{"compound": "gaseous Hf2(NMe2)8 in the saturated vapor over solid Hf2(NMe2)8", "system": "molecular crystal, space group C2/c, 2 formula units per primitive cell", "method": "PBE0-D4//rev-vdW-DF2", "remark": "the same calculation in rev-vdW-DF2 missed its lab check on differences between like compounds; melting and decomposition are ignored; this method overstates metal-organics' vapor pressures, on average over tenfold; a very soft mode may overstate the entropy and pressure", "mole fraction in the saturated vapor at a total pressure of 1 Torr": 9.2e-12}
{"compound": "gaseous V2(OiPr)8 in the saturated vapor over solid V2(OiPr)8", "system": "P-1 phase, molecular solid, 1 formula unit in each primitive cell", "method": "r2SCAN+rVV10//rev-vdW-DF2", "remark": "the same calculation in rev-vdW-DF2 missed its lab check on differences between like compounds; melting and decomposition are ignored", "mole fraction in the saturated vapor at a total pressure of 1 Torr": 1.9e-05}